alpha-Al2O3, Zn incorporated on the Al sublattice complexed with H in an interstitial position (Zn(Al)–H(i)), charge -1, spin 1/2, about C3 symmetry, nucleus: Al with 6 O at 1.85 to 1.98 Å, 3.68 Å from the atom with the most spin, mean of 3 alike | r2SCAN on HSE06 geometries (remark: this charge is never the stable one; the isotropic part lacks core polarization) | ²⁷Al isotropic hyperfine coupling constant 5.99 MHz | ²⁷Al dipolar hyperfine coupling b (A∥ = a_iso + 2b) 0.67 MHz
zinc adatom on molybdenum (211) | r2SCAN+rVV10 (remark: the program warned about an electronic state; the slab's magnetism may be an artefact) | shortest distance to an Mo atom at the transition state of the lowest-barrier hop 2.62 Å | height above the topmost atom of the clean surface at the saddle point of the lowest-barrier hop 1.40 Å | net atomic charge from Bader analysis at the saddle of the easiest hop -0.11 e | abs(μ_spin) on the adatom (Hirshfeld, easiest-hop saddle) 0.03 Bohr magnetons
reaction CoCp(CO)2* → Co(CO)2* + (Cp)* on Si-terminated CoSi2(111) precovered with 5.4 CH3 per nm², 1.49 nm² surface supercell | r2SCAN+rVV10//rev-vdW-DF2 (remark: the same calculation in rev-vdW-DF2 missed its lab check on clean surfaces' barriers; the surface itself rearranges; DFT didn't follow the whole path) | barrier height from the adsorbed reactant to the transition state 0.42 eV | transition-state level on the energy profile, with the gas-phase reactant as zero -0.83 eV
amorphous In-Zn oxide (In:Zn = 1:2), interstitial H (charge 0; as H on metal; nearest metals Zn at 1.7 Å, In at 2.4 Å, Zn at 2.8 Å, In at 2.9 Å and Zn at 3.1 Å) | HSE06 (remark: not checked against measurements; a learned potential made the glass; the structure isn't a minimum in HSE06) | ΔE vs. mean of neighbouring charge states (positive if this form is never stable, hydride at -1 only) 1.97 eV
amorphous In-Ga-Zn-O (In:Ga:Zn = 1:3:6), Ga atom (bonded to 4 O; 3.09 Å from the defect) at an O vacancy with one H 3.7 Å away (charge -1; as H on metal; the missing O was bonded to 1 Ga and 3 Zn; the metals nearest to the vacant site are Ga at 1.3 Å, Ga at 1.7 Å, Zn at 2.3 Å, Zn at 3.3 Å and Zn at 3.4 Å) | r2SCAN (remark: not checked against measurements; a learned potential made the glass; metals trap two of the electrons, and in HSE06 such forms are almost never as stable as charge +1; without the cell's charged background, about 0.2 eV higher per unit of positive charge; with the core hole its sign may differ) | initial-state chemical shift of the Ga 1s binding energy from its mean in the defect-free film 0.32 eV | change in the atom's initial-state Ga 1s binding energy on introducing the defect 0.12 eV
reaction HfH(cyclo[CCHCHCHCH])Cp(NH)* → HfH(cyclo[CCHCHCHCH])(Cp)* + NH* on Hf/N-terminated HfN(100) | rev-vdW-DF2 (remark: this method missed its lab check) | barrier height from the adsorbed reactant to the transition state 1.61 eV
a-In-Zn-O (cation ratio In:Zn = 2:1), O atom (bonded to 3 In; 2.80 Å from the defect) at an O vacancy holding one H (charge +1; as H on metal; the missing O was bonded to 2 In and 2 Zn; nearest metals Zn at 2.2 Å, Zn at 2.3 Å, In at 2.3 Å, In at 2.6 Å and In at 3.0 Å) | r2SCAN (remark: such values missed their lab check; a learned potential made the glass) | ¹⁷O quadrupolar coupling constant C_Q 5.57 MHz | quadrupolar asymmetry parameter ηQ 0.17
the reaction Ti(CH3)2Cp2(g) + SiH3N(CH3)2(g) → TiSi(s) + 16/7 CpH(g) + HN(CH3)2(g) + H2(g) + 4/7 CH4(g) | optB88-vdW//rev-vdW-DF2 (remark: this method missed its lab check, putting depositions too far uphill) | reaction energy without zero-point or thermal corrections 1.09 eV | Gibbs reaction energy at 200 °C, all gases at 1 bar each -0.80 eV | Gibbs reaction energy at 300 °C, all gases at 1 bar each -1.17 eV | Gibbs reaction energy at 400 °C, all gases at 1 bar each -1.54 eV
a-In-Zn-O (cation ratio In:Zn = 1:3), Zn atom (bonded to 4 O; 2.44 Å from the defect) (the lower in coupling of 2 such) at an O vacancy holding two H (charge +2; as one H on metal and a hydroxyl; the missing O was bonded to 3 In and 1 Zn; nearest metals Zn at 1.7 Å, In at 2.0 Å, In at 2.6 Å, In at 3.0 Å and In at 3.6 Å) | LAK on r2SCAN geometries (remark: such values missed their lab check; a learned potential made the glass) | ⁶⁷Zn quadrupolar coupling constant C_Q 21.1 MHz
bare α-quartz SiO2(0001), closed by siloxane bridges, etch step (*O)2SiF2 + HF(g) + HF(g) → (*O)SiF3 + *OH + HF(g) (HF breaking the Si-O back bond, with a second HF as the proton's relay; once the site has reacted with 2 HF), 1.44 nm² cell | HSE06-D3(BJ)//r2SCAN+rVV10 with a CCSD(T) cluster correction (remark: not checked against measurements) | total binding energy of the two coadsorbed reactants relative to the free molecules and surface (negative if bound) -0.68 eV | overall reaction energy (isolated reactants to isolated products) -0.25 eV | E(adsorbed products) − E(separated reactants) -0.55 eV
pristine MgO(100), band of the antisymmetric C-H stretch of CH3 bonded to Mg and Si (mixed with the antisymmetric C-H stretch of CH3 bonded to Si; 2 modes per cell) at the reacting site after the step SiMe3(NMe2) → SiMe3* + NMe2*, 1.4 nm² supercell | HSE06-D3(BJ) (remark: not checked against measurements; the product may have lower forms) | absolute IR intensity A per cell (E-field perpendicular to the surface) 3.3 km/mol
rutile (TiO2), W incorporated on the Ti sublattice (WTi), net magnetization 0 μB (q = +2), 1 μB (q = +1) | HISS + one-dimensional multiphonon theory with HSE06 coupling (remark: depends on the cell's size; from an extrapolated curve; other routes probably dominate; such values missed their lab check badly, and real capture can be far faster) | direct multiphonon electron capture cross-section at 300 K, charge state +2 7.5e-15 cm²
gaseous SiHF2CH3 | ωB97X-D3(BJ) | molecular dipole moment 2.20 D
Mg solute at a Σ7 (111) twist boundary in fcc Cu, lowest-energy site, one solute atom per 1.16 nm² | r2SCAN | d_min(Mg-Cu) at the Mg solute 2.40 Å | Bader charge on the Mg solute atom 1.59 e | Voronoi volume of the Mg solute 13.1 Å3
a-Ga-Zn-O (cation ratio Ga:Zn = 5:1), Ga atom (neighbours O at 1.82, 1.82 and 1.89 Å; H at 1.58 Å; nearest metal Ga at 3.12 Å; 1.58 Å from the defect) at an O vacancy holding two H (charge +2; as one H on metal and a hydroxyl; the missing O was bonded to 3 Ga; nearest metals Ga at 1.8 Å, Ga at 2.0 Å, Ga at 2.2 Å, Ga at 3.1 Å and Zn at 3.6 Å) | LAK ΔSCF on r2SCAN geometries (remark: not checked against measurements; a learned potential made the glass; without the cell's charged background, about 0.2 eV higher per unit of positive charge) | ΔBE(Ga 2p) relative to the Ga mean in the defect-free film 0.29 eV
the reactant complex of the gas-phase silylation MoBr4 + SiHCl3 → Mo(SiCl3)Br3 + HBr, triplet | PW6B95-D3(BJ)//ωB97X-D3(BJ) (remark: not checked against measurements) | relative enthalpy ΔH at 298 K (isolated reactants taken as zero) -11.0 kJ/mol